Simulation summary

Ca3Sc8ThO16 (space group Pm)
functional: r²SCAN
net moment: 0.00 μB/atom

CaPd2Zn4 (space group P42/mnm)
functional: r²SCAN
net moment: 0.00 μB/atom

Ca15Sn16RuO48 (space group R3)
functional: B3LYP
net moment: 0.00 μB/atom

Ca2SnTe3 (space group I4/mmm)
functional: r²SCAN
net moment: 0.00 μB/atom

Ac4PoTe5 (space group Pmc21)
functional: r2SCAN+rVV10
net moment: 0.00 μB/atom

C3AsN3F8 (space group C2/c)
functional: HSE06+D3
net moment: 0.00 μB/atom

Pt4InSn3 (space group P63/mmc)
functional: r²SCAN
net moment: 0.00 μB/atom

YBi2O6 (space group I4/mmm)
functional: r2SCAN+rVV10
net moment: 0.00 μB/atom

monoclinic BeZrN2 (space group Cm)
functional: r²SCAN
net moment: 0.00 μB/atom

tetragonal KLiAgSbS4 (space group P-42_1m)
functional: r²SCAN
net moment: 0.00 μB/atom

tetragonal Cs3Al12O4N10 (space group P-42m)
functional: r2SCAN+rVV10
net moment: 0.02 μB/atom

HfMo6S8 (space group R-3)
functional: r²SCAN
net moment: 0.00 μB/atom

orthorhombic Ta11Pd20Hg8 (space group Pmmn)
functional: r2SCAN+rVV10
net moment: 0.00 μB/atom

tetragonal Ti2W4CdBi2 (space group I4/mmm)
functional: r²SCAN
net moment: 0.00 μB/atom

rhombohedral TaSeBr (space group R3m)
functional: vdW-DF-cx
net moment: 0.00 μB/atom

monoclinic zirconium tritelluride (ZrTe3) (space group P2_1/m)
functional: r2SCAN+rVV10
net moment: 0.00 μB/atom

TiV4W8Hg2 (space group C2/m)
functional: r²SCAN
net moment: 0.00 μB/atom

MgNiGe3O8 (space group R-3m)
functional: r²SCAN
net moment: 0.00 μB/atom

rhombohedral Y3O4 (space group R-3m)
functional: r²SCAN
net moment: 0.00 μB/atom

cubic KTa(BO3)2 (space group Pa-3)
functional: r²SCAN
net moment: 0.00 μB/atom

monoclinic La2Te3O12 (space group C2/c)
functional: HSE
net moment: 0.00 μB/atom

BaLaPd6 (space group P4/mmm)
functional: r²SCAN
net moment: 0.00 μB/atom

orthorhombic Mn2Os3Si (space group Immm)
functional: r²SCAN
remark: the magnetic order is undecided
net moment: 0.00 μB/atom

triclinic GaSb3O6 (space group P-1)
functional: r²SCAN
net moment: 0.00 μB/atom

Hf2OsTl (space group P4/mmm)
functional: r²SCAN
net moment: 0.00 μB/atom

Cu2BeSiTe4 (space group I-4)
functional: HSEsol
net moment: 0.00 μB/atom

K2Li3Ba2Al3As6 (space group P-4m2)
functional: r2SCAN+rVV10
net moment: 0.00 μB/atom

cubic K2HgTe (space group Fm-3m)
functional: r2SCAN+rVV10
net moment: 0.00 μB/atom

triclinic Cs8TaNbAs2S6 (space group P1)
functional: HSE06+D3
net moment: 0.00 μB/atom

hexagonal CsSc16Hf12B6S24 (space group P-6m2)
functional: r2SCAN+rVV10
net moment: 0.00 μB/atom

h-boron nitride (space group P6_3/mmc)
functional: r2SCAN+D4
net moment: 0.00 μB/atom

monoclinic Rb2MgZn2Sn2S8 (space group C2)
functional: r²SCAN
net moment: 0.00 μB/atom